According to PBEsol, B1 gadolinium nitride(001) surface (12.2 Å film) (remark: doubtful) has a DOS within ~0.2 eV of E<sub>F</sub> of 0.032 states/eV per atom and a spin polarization around the Fermi energy of 60.85 %.

According to LDA, a sheet of 1T'-molybdenum ditelluride (1 layer) has a DOS within ~0.2 eV of E<sub>F</sub> of 0.260 states/eV per atom.

At the PW91 level, the (001) surface of rock-salt ScP (space group Fm-3m) (10.5 Å film) shows a DOS within ~0.2 eV of E<sub>F</sub> of 0.126 states/eV per atom.

At the LDA level, hcp copper(0001) surface (16.5 Å film) shows a DOS within ~0.2 eV of E<sub>F</sub> of 0.301 states/eV per atom.

At the WC level, bcc chromium(111) surface (11.4 Å film) shows a DOS within ~0.2 eV of E<sub>F</sub> of 1.030 states/eV per atom.

At the r2SCAN level, AgAl<sub>3</sub> (space group P-6m2) shows a DOS within ~0.2 eV of E<sub>F</sub> of 0.355 states/eV per atom.

At the r2SCAN level, Nb<sub>2</sub>CN(11-20) surface (space group R-3m) (6.3 Å film) shows a DOS within ~0.2 eV of E<sub>F</sub> of 0.531 states/eV per atom.

At the PBE level, the (110) surface of RhNiAl2 (space group P4/mmm) (6.3 Å film) shows a DOS within ~0.2 eV of E<sub>F</sub> of 0.486 states/eV per atom.

According to BLYP, rock salt zirconium nitride(001) surface (13.7 Å film) has a DOS within ~0.2 eV of E<sub>F</sub> of 0.315 states/eV per atom.

According to PW91, the (001) surface plane of nickel monoaluminide (NiAl) (space group Pmmn) (10.2 Å film) has a DOS within ~0.2 eV of E<sub>F</sub> of 0.583 states/eV per atom.

At the PBEsol level, AlPb (space group C2/m) shows a DOS within ~0.2 eV of E<sub>F</sub> of 0.437 states/eV per atom and an avg. Fermi velocity v<sub>F</sub> of 11.25 10⁵ m/s.

At the PBEsol level, B2 TiOs shows a DOS within ~0.2 eV of E<sub>F</sub> of 0.213 states/eV per atom.

According to r²SCAN+D3(BJ), a (11-20) film of In<sub>2</sub>PAs (about 10 Å thick ({110} on the underlying cubic axes), with Sb for the outermost In) has a DOS within ~0.2 eV of E<sub>F</sub> of 0.608 states/eV per atom.

According to PBEsol, InAlNSb (space group P3m1) has a DOS within ~0.2 eV of E<sub>F</sub> of 0.235 states/eV per atom.

According to PBE, HfZr(11-20) surface (space group P-6m2) (11.1 Å film) has a DOS within ~0.2 eV of E<sub>F</sub> of 0.990 states/eV per atom.

According to LDA (VWN), Nb<sub>3</sub>CN<sub>2</sub> (space group Immm) has a DOS within ~0.2 eV of E<sub>F</sub> of 0.423 states/eV per atom.

At the WC level, a (010) film of SnSiO<sub>4</sub> (about 10 Å thick ({110} on the underlying tetragonal axes), with Se for the outermost O) shows a DOS within ~0.2 eV of E<sub>F</sub> of 0.166 states/eV per atom.

At the PBEsol level, Pd2As (space group P-62m) shows a DOS within ~0.2 eV of E<sub>F</sub> of 0.558 states/eV per atom.

At the RPBE level, γ′-Co<sub>3</sub>Al shows a DOS within ~0.2 eV of E<sub>F</sub> of 1.491 states/eV per atom, an avg. Fermi velocity v<sub>F</sub> of 1.680 10⁵ m/s, a spin polarization around the Fermi energy of -79.03 % and a largest local spin magnetic moment μ<sub>spin</sub> of 1.293 Bohr magnetons.

According to PBE+rVV10L, a sheet of Ti<sub>3</sub>SnS<sub>8</sub> (space group P-3m1) (2 layers) (remark: doubtful) has a DOS within ~0.2 eV of E<sub>F</sub> of 0.074 states/eV per atom.

According to PBE, the (001) surface plane of sulfur (S) (space group Pm-3m) (20.3 Å film) (remark: doubtful: the cells may differ in a second way, such as a distortion that only some of them made, so their differences needn't come from the stated change) has a DOS within ~0.2 eV of E<sub>F</sub> of 0.479 states/eV per atom.

At the LDA level, a (110) film of CuInAl (about 9 Å thick, with Tl for the outermost In) (remark: doubtful) shows a DOS within ~0.2 eV of E<sub>F</sub> of 0.460 states/eV per atom.

At the PBEsol level, V<sub>2</sub>TaMoC<sub>4</sub>(010) surface (space group C2/m) (6.0 Å film) shows a DOS within ~0.2 eV of E<sub>F</sub> of 0.683 states/eV per atom.

At the vdW-DF level, the (11-20) surface of Ti2CN (space group R-3m) (9.1 Å film) shows a DOS within ~0.2 eV of E<sub>F</sub> of 0.463 states/eV per atom.

According to LDA, a (111) film of gold (Au) (about 12 Å thick, with Pt for the outermost Au) (remark: doubtful) has a DOS within ~0.2 eV of E<sub>F</sub> of 0.564 states/eV per atom.

According to r2SCAN, B2 CoFe(110) surface (space group Pm-3m) (11.9 Å film) has a DOS within ~0.2 eV of E<sub>F</sub> of 0.405 states/eV per atom and a largest local spin magnetic moment μ<sub>spin</sub> of 3.042 Bohr magnetons.

According to PBEsol, the (001) surface of Sn4Ge3 (space group C2/m) (18.4 Å film) has a DOS within ~0.2 eV of E<sub>F</sub> of 0.473 states/eV per atom.

At the r2SCAN level, LaIrGe<sub>3</sub> (space group I4mm) shows a DOS within ~0.2 eV of E<sub>F</sub> of 0.287 states/eV per atom.

According to PBE, MoSi<sub>2</sub>C<sub>3</sub>(010) surface (space group Imm2) (4.8 Å film) has a DOS within ~0.2 eV of E<sub>F</sub> of 0.153 states/eV per atom.

At the PBE level, the (110) surface of Li2LuIn (space group Fm-3m) (7.2 Å film) shows a DOS within ~0.2 eV of E<sub>F</sub> of 0.765 states/eV per atom.

According to PBEsol, Zr<sub>2</sub>TiN<sub>3</sub>(001) surface (space group I4/mmm) (13.5 Å film) has a DOS within ~0.2 eV of E<sub>F</sub> of 0.364 states/eV per atom.

At the PBEsol level, the (10-10) surface plane of titanium monoselenide (TiSe) (space group P6<sub>3</sub>/mmc) (5.8 Å film) (remark: doubtful) shows a DOS within ~0.2 eV of E<sub>F</sub> of 0.563 states/eV per atom.